Task: estimate the PBEsol on HSE06 geometries result for an O vacancy (charge +2; 0.6 Å into the amorphous SiO2 from the interface; nearest its centre are O at 1.5 Å, O at 2.0 Å and Si at 2.2 Å) in a stack of orthorhombic Hf0.5Zr0.5O2(100) film on an amorphous SiO2 substrate (remark: atoms' shifts narrowly missed their lab check; one small model of the interface; the alloy is an ordered stand-in; includes a wider rearrangement of the stack; atoms move off their sites).
Answer: initial-state O 1s BE shift due to the defect for the atom with the higher of 2 distinct values 3.3 Å from its center 0.42 eV, initial-state O 1s binding energy shift due to the defect, for a single atom 3.4 Å from the defect centre 1.03 eV, initial-state Si 2p binding energy shift due to the defect, for a single atom 3.4 Å from the defect centre 1.44 eV, initial-state O 1s binding energy shift due to the defect, for a single atom 3.5 Å from the defect centre 0.69 eV and initial-state Zr 3d binding energy shift due to the defect, for a single atom 3.5 Å from the defect centre 0.28 eV

Q: What does DFT-HSE06 give for the Cl-Cl pair (ClO–ClO) in cuprite cuprous oxide (most favourable atomic arrangement for each defect charge) (remark: not checked against measurements)?
A: The defect relaxation volume for q = 0 is -2.1 Å^3, the lowest (most negative or least positive) strain derivative of the formation energy among defect orientations, (001) biaxial tension, q = 0 is -8 meV/%, the (dE_f/dε_∥)_max over orientations, (001) biaxial strain, tension positive, q = 0 is 24 meV/%, the minimum ∂E_form/∂ε over orientations, uniaxial tension along [110] with lateral relaxation, charge state 0 is -41 meV/% and the maximum ∂E_form/∂ε over orientations, uniaxial tension along [110] with lateral relaxation, charge state 0 is 57 meV/%.

Task: estimate the HISS + transition-state theory with a kT/h prefactor result for a trivalent silicon defect bonded to three carbon atoms near the interface of SiO2 on the polar faces of 4H-SiC (0.8 Å into the 4H-SiC from interface 1, the Si face, (0001), of 4H-SiC against SiO2, total charge 0, reaction: Si-H + H′2 → Si-H′ + HH′) (remark: one path at one site in one model; an end point may not be fully relaxed; the reactants have a lower arrangement; the same calculation in HSE06 missed its lab check).
Answer: log10 of the ZPE-corrected forward rate constant in s⁻¹ at 125 °C -23.4 and log10 of the ZPE-corrected forward rate constant in s⁻¹ at 400 °C -8.3

Q: What does r2SCAN ΔSCF on HSE06 geometries give for an N atom (bonded to 1 H at 1.04 Å, 1 N at 1.52 Å and 2 Si at 1.93 to 1.96 Å; 1.5 Å from the defect's centre; 2.2 Å into the amorphous Si3N4 from the interface at the Ga face (0001) of GaN) at an N dangling bond (backed by two Si and one Ga) (charge +1; 1.4 Å into the amorphous Si3N4 from the interface at the Ga face (0001) of GaN) in a stack of GaN/Si3N4 heterostructure formed on the polar surfaces of GaN (remark: atoms' shifts narrowly missed their lab check; one small model of the interface)?
A: The N 1s core-level shift (CLS) referenced to the same atom in the defect-free cell is 3.17 eV.